Computed values

compound, system, method, shortest bond length from Ge to F [Å], longest bond length from Ge to F [Å], bond length from Ge to hydroxide [Å]
[GeF5(OH)]²⁻(aq), singlet octahedral complex, B3LYP-D4/C-PCM with no outer waters, 1.842, 1.853, 1.856